DFT results

r2SCAN gives In4Al2N4AsP (Cm) a V/N of 17.2 Å^3/atom. PET-MAD-S 1.6 (machine-learned potential) gives a (11-20) slab of hexagonal LiCl (P63mc) (7.9 Å film) a surface energy of 0.24 J m-2. RPBE gives a (001) slab of orthorhombic SrAg2Hg (Cmcm) (15.1 Å film) (remark: doubtful: it includes the strain energy of another functional's geometry) a surface energy of 0.67 J m-2. PBE+D3(BJ) predicts that an atomically thin sheet of monoclinic Hf2ZrTaSe8 (C2/m) (1 layer) has an electronic density of states near the Fermi level (within about 0.2 eV) of 0.309 states/eV per atom. PET-OMAD-S (machine-learned potential) predicts that a neutral Mo-on-Be antisite (site 2 of 2) in C14 Be2Mo (P63/mmc) (36-atom cell, Be-rich) has an E_form of 3.85 eV. PBEsol gives monoclinic Ti3NbCN3 (Cm) a bulk modulus B of 298 GPa. EAM (force field) predicts that a (001) slab of monoclinic TiW (P21/m) (15.4 Å film) has a surface energy of 1.61 J m-2. r2SCAN+D3(BJ) predicts that an atomically thin sheet of monoclinic Mo2S3Se (Pm) (2 layers) (remark: doubtful) has a conduction band minimum below the vacuum level of 4.04 eV.